Computed values

We ran HSE06 on Ge on Si's site next to interstitial N in diamond cubic Si in Fd-3m (charge 0, spin 1/2, about Cs symmetry, nucleus: Si with 4 Si at 2.36 to 2.45 Å, 5.67 Å from the atom with the most spin) (remark: the isotropic part lacks core polarization) and found that its ²⁹Si principal hyperfine coupling constant (smallest in magnitude) is -80.1 MHz, its median-magnitude eigenvalue of A(²⁹Si) is -80.9 MHz and its largest-magnitude principal value of the ²⁹Si hyperfine tensor is -99.6 MHz. When a C–Mg defect pair (CO–MgSi) in α-quartz silicon(IV) oxide in #154 (charge 0, spin 1, about C1 symmetry, nucleus: Si with 4 O at 1.59 to 1.69 Å, 2.75 Å from the atom with the most spin) is calculated with HSE06 (remark: the ground state is unsure; the isotropic part lacks core polarization), the ²⁹Si principal hyperfine coupling constant (smallest in magnitude) is -22.1 MHz, the median-magnitude eigenvalue of A(²⁹Si) is -23.2 MHz and the largest-magnitude principal value of the ²⁹Si hyperfine tensor is -28.2 MHz. When an As–N defect pair (AsSi–NC) in 4H-carborundum (4H polytype, charge +1, spin 1/2, on the hexagonal site of C and the quasi-cubic site of Si, about Cs symmetry, nucleus: Si with 4 C at 1.86 to 1.89 Å, 3.02 Å from the atom with the most spin, mean of 2 alike) is calculated with HSE06 (remark: the isotropic part lacks core polarization), the ²⁹Si principal hyperfine coupling constant (smallest in magnitude) is -28.0 MHz, the median-magnitude eigenvalue of A(²⁹Si) is -28.8 MHz and the largest-magnitude principal value of the ²⁹Si hyperfine tensor is -34.5 MHz. We ran HSE06 on F on O's site next to a vacancy of N in Si2N2O in Cmc21 (charge +1, spin 1/2, about C1 symmetry, nucleus: Si with 1 O at 1.62 Å and 3 N at 1.71 to 1.72 Å, 2.92 Å from the atom with the most spin) (remark: this charge is never the stable one; the isotropic part lacks core polarization) and found that its ²⁹Si principal hyperfine coupling constant (smallest in magnitude) is -17.9 MHz, its median-magnitude eigenvalue of A(²⁹Si) is -17.9 MHz and its largest-magnitude principal value of the ²⁹Si hyperfine tensor is -23.3 MHz. We ran HSE06 on a vacant Si site (VSi) in zinc-blende SiGe in #216 (an ordered alloy, charge -1, spin 3/2, about Td symmetry, nucleus: Si with 4 Ge at 2.40 to 2.42 Å, 2.42 Å from the atom with the most spin, mean of 12 alike) (remark: the isotropic part lacks core polarization) and found that its ²⁹Si principal hyperfine coupling constant (smallest in magnitude) is -5.29 MHz, its median-magnitude eigenvalue of A(²⁹Si) is -5.97 MHz and its largest-magnitude principal value of the ²⁹Si hyperfine tensor is -11.4 MHz.